First-principles data

DFT (PBEsol) run on Σ11 (332)[1-10] symmetric tilt grain boundary in bcc Mo, 0 K tensile test along the boundary normal without Poisson contraction, 38-site bicrystal, smallest width 4.5 Å, boundary separation 13 Å, cutoff energy 450 eV, strain referenced to the pristine bicrystal length, tensile positive (remark: not fully relaxed) finished: normal stress under 15.75% tensile strain = 15.3 GPa, normal stress under 16.5% tensile strain = 18.5 GPa, normal stress under 18% tensile strain = 20.0 GPa